Simulation summary

## As₂Cu₄K [R3̄m], r2SCAN structure
LAK results
G/A (ballistic) across (0001): 0.0255 ×10¹⁵ S/m²
G/A (ballistic) across (101̄0): 0.459 ×10¹⁵ S/m²
G/A (ballistic) across (112̄0): 0.434 ×10¹⁵ S/m²
G/A (ballistic) across (101̄1): 0.454 ×10¹⁵ S/m²